First-principles data

With r2SCAN molecular dynamics, we obtain for the recoil ejection of H from the surface of amorphous Si2N2O with 1.7 NH2, 3.4 OH and 3.4 NH per nm² (kick along the outward normal to the H atom, which has 1 H-O bond to the surface and lies 1.06 Å below the highest atom, 1.18 nm² cell at 0 K, one trajectory after a recoil of 7.368 eV) (remark: a learned potential made the glass) a magnetic moment within the H's atomic spheres (at 1.45 fs) of 0.00 μB, a magnetic moment within the H's atomic spheres (at 3.05 fs) of 0.00 μB, a magnetic moment within the H's atomic spheres (at 5.04 fs) of 0.00 μB, a magnetic moment within the H's atomic spheres (at 9.26 fs) of 0.30 μB and a magnetic moment within the H's atomic spheres (at 21.58 fs) of 0.38 μB.
With r2SCAN molecular dynamics, we obtain for the recoil ejection of H from the surface of Si(111), with one H on each top Si atom, then modified (added HF: 5.2 per nm²) (kick along the outward normal to the H atom, which has 1 H-Si bond to the surface and lies 1.44 Å below the highest atom, 1.15 nm² cell at 0 K, one trajectory after a recoil of 4.168 eV) a magnetic moment within the H's atomic spheres (at 68.38 fs) of 0.38 μB.